Formula  System  Method  Remark  Quadrupole coupling C_Q of ¹⁷O [MHz]  Field-gradient asymmetry η
amorphous In-Ga-Zn oxide (In:Ga:Zn = 1:1:4)  O atom (bonded to 1 Ga and 3 Zn; 3.44 Å from the defect) at an O vacancy (charge 0; the missing O was bonded to 4 Zn; nearest metals Zn at 1.7 Å, Zn at 1.9 Å, Zn at 1.9 Å, Zn at 3.0 Å and In at 3.4 Å)  DFT-r2SCAN  such values missed their lab check; a learned potential made the glass  3.37  0.44